| Compound | Space group | Case | Method | Remark | Result |
|---|---|---|---|---|---|
| NiV<sub>2</sub>S<sub>4</sub> | C2/m | +3.38% shear strain between [100] and [010] | PBE | - | N(E) within ~0.2 eV of E<sub>F</sub> 0.784 states/eV per atom; strain energy E<sub>s</sub> 2.179 meV atom⁻¹; shear stress σ<sub>s</sub> 1.390 GPa |
| wurtzite beryllium telluride | - | - | PBE | doubtful: the cell isn't fully relaxed | ΔE<sub>f</sub> -0.23 eV per atom |
| KYMo<sub>2</sub>O<sub>6</sub> | P-6m2 | - | MACE-MPA-0 (machine-learned potential) | - | atomic volume 13.6 Å³/atom |
| Ce2RuAlO6 | P4/mmm | - | PBEsol | - | spin polarization around the Fermi energy 82.35 %; largest atomic spin magnetic moment 0.821 μ_B |
| Si6Ge5Sn | P3m1 | - | r²SCAN | - | atomic volume 22.4 Å³/atom |
| PbAs2S2Te2 | R3m | - | rev-vdW-DF2 | - | ΔE<sub>f</sub> -0.03 eV per atom |
| Ti<sub>2</sub>CO<sub>2</sub> | I-4m2 | - | PET-MAD-S 1.6 (machine-learned potential) | - | atomic volume 12.7 Å³/atom |
| LaInPb | I4<sub>1</sub>md | - | SevenNet-0 (machine-learned potential) | without LO-TO splitting | highest phonon wavenumber at q = 0 (without LO–TO splitting) 142 1/cm |
| Li<sub>3</sub>SrAlTe<sub>4</sub> | P-43m | +2% biaxial strain in the (001) plane, other dimensions held | HSEsol | - | calculated band-gap energy 1.94 eV |
| Rb2CsScF6 | I4/m | -2.4% biaxial strain in the (110) plane | HSE06 | - | calculated band-gap energy 8.19 eV |
| HfGe2SiO8 | Cmmm | +3.6% uniaxial strain along [010] | GLLB-SC | - | calculated band-gap energy 4.46 eV |
| Pb3Si | P3m1 | - | PBE+D3 | - | lowest ω<sub>opt</sub>(Γ) (< 0 if imaginary) 11.93 1/cm |
| CaY<sub>2</sub>CrO<sub>6</sub> | R-3 | -3% biaxial strain in the (0001) plane, other dimensions held | PBEsol | - | net magnetic moment μ 0.20 Bohr magnetons per atom |
| CaCl2-type calcium bromide | Pnnm | -0.5% uniaxial strain along [010] | PBE | - | m<sub>e</sub>* 0.80 m0 |
| PbVO<sub>3</sub> | P4mm | no spin | PBE+D3(BJ) | doubtful | ΔE with respect to the FM-initialized state -86.61 meV per V atom |
| WReSnSe<sub>6</sub> | Cm | +1% biaxial strain in the (001) plane | PBE+D3(BJ) | doubtful | N(E) within ~0.2 eV of E<sub>F</sub> 0.344 states/eV per atom |